DFT results

reaction AlH(CH3)2* → AlH(CH3)* + CH3* on Al-terminated RuAl(100) precovered with 3.1 (Cp) per nm², 1.61 nm² surface supercell | RPBE//rev-vdW-DF2 (remark: an adsorbed state may be short-lived; no saddle, and the path may rise further) | energy barrier of the proposed pathway from the adsorbed reactant: 0.95 eV
splitting of surface-bound MoI4 into adsorbed MoI3 and one iodine adatom on the silicon-terminated (112) face of tetragonal MoSi2 precovered with 8.1 chlorine atoms per square nanometer, 1.24 nm² surface supercell | RPBE//rev-vdW-DF2 (remark: the surface itself rearranges; it may split as it lands; the layer has a lower arrangement that the search missed; the layer rearranges into a higher form than its reference, and a lower one may exist; may include a further rebuilding of the surface; no saddle, and the path may rise further; the reactant is unbound in this method, so this means little) | energy barrier of the proposed pathway from the adsorbed reactant: 3.07 eV
H2(ads) → 2 H(ads) on Rh(100) | optB88-vdW//rev-vdW-DF2 (remark: the same calculation in rev-vdW-DF2 missed its lab check; it probably has a faster way to split; no saddle was found on the path) | energy barrier of the proposed pathway from the adsorbed reactant: 0.01 eV | maximum energy along the proposed reaction path, relative to the gas-phase reactant: -0.06 eV
loss of one CH3CH(CH2)CH3 ligand from Al(CH3CH(CH2)CH3)2F* to form Al(CH3CH(CH2)CH3)F* and CH3CH(CH2)CH3* on aluminum-terminated NiAl(100) | rev-vdW-DF2 (remark: this method missed its lab check; the barrier may be far too high, as the top wasn't joined to the reactant; no saddle, as the path falls straight to the products) | energy barrier of the proposed pathway from the adsorbed reactant: 0.26 eV | maximum energy along the proposed reaction path, relative to the gas-phase reactant: -2.14 eV
reaction IrCp(CO)2* → Ir(CO)2* + (Cp)* on Ir(211) precovered with 1.6 (Cp) per nm², 1.82 nm² surface supercell | RPBE//rev-vdW-DF2 (remark: no saddle, and the path may rise further) | energy barrier of the proposed pathway from the adsorbed reactant: 0.13 eV | maximum energy along the proposed reaction path, relative to the gas-phase reactant: -1.99 eV
the reaction OOH* → OH* + O* on Pt(111) | rev-vdW-DF2 (remark: this method missed its lab check; no saddle was found on the path) | energy barrier of the proposed pathway from the adsorbed reactant: 0.00 eV
Mo(NH)Br4* rearrangement to Mo(HBr)NBr3* over Mo/N-terminated β-Mo2N(001) | RPBE//rev-vdW-DF2 (remark: no saddle was found on the path) | energy barrier of the proposed pathway from the adsorbed reactant: 1.50 eV
the reaction ZnCl2* → ZnCl* + Cl* on W(110) | RPBE//rev-vdW-DF2 (remark: no saddle was found on the path) | energy barrier of the proposed pathway from the adsorbed reactant: 0.00 eV
the reaction Al(CH3)3* → Al(CH3)2* + CH3* on Ru(0001) precovered with 11.8 F per nm², 1.02 nm² cell | r²SCAN+rVV10//rev-vdW-DF2 (remark: the same calculation in rev-vdW-DF2 missed its lab check on clean surfaces' barriers; it may split as it lands; no saddle, as the path falls straight to the products) | energy barrier of the proposed pathway from the adsorbed reactant: 0.21 eV
reaction Ni(dmap)* → Ni* + dmap* on Ni(111), dmap: 1-dimethylamino-2-propoxide | r²SCAN+rVV10//rev-vdW-DF2 (remark: the same calculation in rev-vdW-DF2 missed its lab check; no saddle, as the path falls straight to the products) | energy barrier of the proposed pathway from the adsorbed reactant: 0.36 eV
reaction MoO2(acac)2* → MoO(acac)2* + O* on Mo(321) precovered with 7.8 O per nm², 1.67 nm² cell, acac: acetylacetonate | r²SCAN+rVV10//rev-vdW-DF2 (remark: the same calculation in rev-vdW-DF2 missed its lab check on clean surfaces' barriers; the barrier may be far too high, as the top wasn't joined to the reactant; no saddle, as the path falls straight to the products) | energy barrier of the proposed pathway from the adsorbed reactant: 0.44 eV | maximum energy along the proposed reaction path, relative to the gas-phase reactant: -3.91 eV
the reaction SiHCl2* → SiHCl* + Cl* on Si/Ti-terminated C54-TiSi2(131) (axes a < b < c) | RPBE//rev-vdW-DF2 (remark: no saddle, as the path falls straight to the products; the top lies below the separated reactants or products) | energy barrier of the proposed pathway from the adsorbed reactant: -0.17 eV
the reaction Al(C2H5)2(dmap)* → Al(C2H5)2* + dmap* on Al-terminated θ-CuAl2(001), dmap: 1-dimethylamino-2-propoxide | r²SCAN+rVV10//rev-vdW-DF2 (remark: the same calculation in rev-vdW-DF2 missed its lab check; no saddle, and the path may rise further) | energy barrier of the proposed pathway from the adsorbed reactant: 0.83 eV | maximum energy along the proposed reaction path, relative to the gas-phase reactant: -1.10 eV
reaction Ti(CH3)Cl3* → TiCl3* + CH3* on Al-terminated γ-TiAl(110) precovered with 8.8 Cl per nm², 1.37 nm² surface supercell | rev-vdW-DF2 (remark: this method missed its lab check on clean surfaces' barriers; the surface itself rearranges; the layer rearranges into a lower form than its reference; an adsorbed state may be short-lived; the layer has a lower arrangement that the search missed; counts from the reactant's rearranged layer; the top may be too high, as its layer is in a higher form than the reactant's; the search may have missed a lower arrangement of the layer; may include a further rebuilding of the surface; the layer is metastable; no saddle, and the path may rise further) | energy barrier of the proposed pathway from the adsorbed reactant: 1.76 eV
the reaction SiH3Cl* → SiH2Cl* + H* on Si-terminated NbSi2(10-12) precovered with 9.1 Cl per nm², 1.53 nm² cell | r²SCAN+rVV10//rev-vdW-DF2 (remark: the same calculation in rev-vdW-DF2 missed its lab check on clean surfaces' barriers; the surface itself rearranges; the layer rearranges into a lower form than its reference; an adsorbed state may be short-lived; the layer has a lower arrangement that the search missed; counts from the reactant's rearranged layer; the top may be too high, as its layer is in a higher form than the reactant's; the search may have missed a lower arrangement of the layer; may include a further rebuilding of the surface; the barrier may be far too high, as the top wasn't joined to the reactant; no saddle, as the path falls straight to the products) | energy barrier of the proposed pathway from the adsorbed reactant: 0.49 eV
formation of Ta(CH3)2Cl2* and CH3* from Ta(CH3)3Cl2* on the Si-terminated (10-12) face of TaSi2 precoated with silicon at 11.8 at./nm², 1.53 nm² surface supercell | optB88-vdW//rev-vdW-DF2 (remark: the same calculation in rev-vdW-DF2 missed its lab check on clean surfaces' barriers; the surface itself rearranges; no saddle, as the path falls straight to the products; further bonds break past the saddle) | energy barrier of the proposed pathway from the adsorbed reactant: 0.16 eV | maximum energy along the proposed reaction path, relative to the gas-phase reactant: -0.72 eV
decomposition of adsorbed CH3C to adsorbed CH3 and adsorbed atomic carbon on Si/Ti-terminated Ti5Si3(0001) | r²SCAN+rVV10//rev-vdW-DF2 (remark: the same calculation in rev-vdW-DF2 missed its lab check; run without spin, with rev-vdW-DF2's change with spin added; the program warned about an electronic state; the barrier may be far too high, as the top wasn't joined to the reactant; no saddle, as the path falls straight to the products) | energy barrier of the proposed pathway from the adsorbed reactant: 0.97 eV
reaction Co(Me-amd)2* → Co(Me-amd)* + Me-amd* on Si-terminated CoSi2(111) precovered with 2.0 Me-amd per nm², 1.49 nm² cell, Me-amd: N,N'-dimethylacetamidinate | rev-vdW-DF2 (remark: this method missed its lab check on clean surfaces' barriers; the layer rearranges into a higher form than its reference, and a lower one may exist; no saddle was found on the path) | energy barrier of the proposed pathway from the adsorbed reactant: 0.07 eV | maximum energy along the proposed reaction path, relative to the gas-phase reactant: -2.38 eV
cleavage of RuCl4* into RuCl3* and Cl* on CsCl-structured RuSi(110) with Ru/Si termination and 14.4 preadsorbed Si per nm², 0.97 nm² surface supercell | RPBE//rev-vdW-DF2 (remark: no saddle was found on the path; further bonds break past the saddle) | energy barrier of the proposed pathway from the adsorbed reactant: 2.65 eV | maximum energy along the proposed reaction path, relative to the gas-phase reactant: 0.13 eV
MoO2Br(ads) → MoO2(ads) + Br(ads) on Si-terminated Mo5Si3(110) | rev-vdW-DF2 (remark: this method missed its lab check; no saddle, and the path may rise further) | energy barrier of the proposed pathway from the adsorbed reactant: 0.40 eV
AlHCl2* → AlCl2* + H* on Co(0001) | optB88-vdW//rev-vdW-DF2 (remark: the same calculation in rev-vdW-DF2 missed its lab check; a bond is so stretched that an adsorbate may be little more than its pieces; no saddle, as the path falls straight to the products; the top lies below the separated reactants or products) | energy barrier of the proposed pathway from the adsorbed reactant: -0.05 eV
reaction Hf(NH3)Cp2Cl2* → Hf(NH3)Cp2Cl* + Cl* on Hf/N-terminated HfN(100) | r²SCAN+rVV10//rev-vdW-DF2 (remark: the same calculation in rev-vdW-DF2 missed its lab check; no saddle, as the path falls straight to the products) | energy barrier of the proposed pathway from the adsorbed reactant: 0.33 eV
the reaction SiI2N(CH3)2* → SiIN(CH3)2* + I* on Si-terminated HfSi(210) (axes b < c < a) | rev-vdW-DF2 (remark: this method missed its lab check; no saddle, as the path falls straight to the products) | energy barrier of the proposed pathway from the adsorbed reactant: 0.11 eV
the reaction Ni(CH2CHCH2)2* → Ni(CH2CHCH2)* + CH2CHCH2* on Ni-terminated δ-Ni2Si(100) (axes b < a < c) precovered with 22.9 Ni per nm², 1.05 nm² cell | optB88-vdW//rev-vdW-DF2 (remark: the same calculation in rev-vdW-DF2 missed its lab check on clean surfaces' barriers; close to its periodic image, so may depend on the cell's size; an adsorbed state may be short-lived; no saddle, as the path falls straight to the products) | energy barrier of the proposed pathway from the adsorbed reactant: 0.16 eV